Computed values

With r2SCAN meta-GGA, we obtain for an O₂Si-back-bonded Si dangling bond near the SiO2/Si(111) interface (1.4 Å into the amorphous SiO2 from interface 1, total charge +1, reaction: Si-H + H in a bond of the channel → bare Si + H2) (remark: one path at one site in one model; the reactants have a lower arrangement; the same calculation in HSE06 missed its lab check) an E(initial) w.r.t. isolated neutral DB + gas-phase H2 + hole at E_VBM(Si) of -0.63 eV.